DFT results

According to DFT-r2SCAN, a (1 1 $\bar{2}$) slab of Ni$_3$Pt$_7$ in C2/m, monoclinic has a work function of 5.3 eV.
At the r2SCAN+rVV10 level, the (0001) surface of NiTe in R-3m (no spin) shows a work function of 4.7 eV.
At the DFT-r2SCAN level, the (21-31) surface of Zr2VAl3 in R-3m shows a work function of 3.8 eV.
According to DFT-r2SCAN, a (1 0 0) slab of Sc$_5$In in Cmmm, orthorhombic has a work function of 3.3 eV.
At the r2SCAN+rVV10 level, a (10$\bar{1}$0) slab of YRh$_2$ in P6$_3$/mmc, hexagonal shows a work function of 3.3 eV.
At the r2SCAN+rVV10 level, the (001) surface of AgCuSnTe3 in P21/m shows a work function of 4.6 eV.
According to DFT-r2SCAN, the (112) surface of Sr2Pd3As3 in Immm has a work function of 3.6 eV.
According to DFT-r2SCAN, the (10-3) surface of Zr9C4O2 in C2/m has a work function of 3.2 eV.
According to r2SCAN+rVV10, the (100) surface of Nb5GaSn2 in I4/mcm has a work function of 4.4 eV.
According to DFT-r2SCAN, the (101) surface of ZrTi2Ge in P42/n has a work function of 3.7 eV.
At the DFT-r2SCAN level, a (10$\bar{1}$1) slab of Na$_6$PdSn$_2$ in R$\bar{3}$m, rhombohedral shows a work function of 2.6 eV.
At the DFT (LDA) level, the (021) surface of ZrBi in Cmcm shows a work function of 4.2 eV.
At the DFT-r2SCAN level, the (110) surface of TiV4W in C2/m shows a work function of 4.0 eV.
According to r2SCAN+rVV10, a (1 1 2) slab of ZrCuSiAs in P4/nmm, tetragonal has a work function of 4.5 eV.
According to DFT-r2SCAN, a (0 1 0) slab of Mn$_2$Pd$_3$ in Cmmm, orthorhombic has a work function of 4.4 eV.
According to DFT-r2SCAN, a (5 3 0) slab of kravtsovite (PdAg$_2$S) has a work function of 4.4 eV.
At the DFT-r2SCAN level, a (3 1 $\bar{1}$) slab of Hf$_2$Nb$_2$C$_3$ in C2/m, monoclinic shows a work function of 3.8 eV.
At the DFT-r2SCAN level, a (3 1 0) slab of Nb$_5$Si$_3$ in I4/mcm, tetragonal shows a work function of 4.0 eV.
At the DFT-r2SCAN level, the (015) surface of La3Ni4Si4 in Immm (no spin) shows a work function of 3.7 eV.
According to DFT-r2SCAN, a (1 1 0) slab of Mn$_3$Ru in Cmcm, orthorhombic has a work function of 4.2 eV.
At the DFT-r2SCAN level, a (10$\bar{1}$1) slab of CrSi2-type HfSn$_2$ shows a work function of 4.3 eV.
According to DFT-r2SCAN, a (2 1 1) slab of Ca$_2$Ir in I4/mcm, tetragonal has a work function of 3.0 eV.
At the DFT-r2SCAN level, a (1 1 4) slab of La$_3$Co$_4$Si$_4$ in Immm, orthorhombic shows a work function of 3.5 eV.
According to vdW-DF3-opt2, a (0001) slab of Sr$_4$Te$_3$ in R$\bar{3}$m, rhombohedral has a work function of 3.4 eV.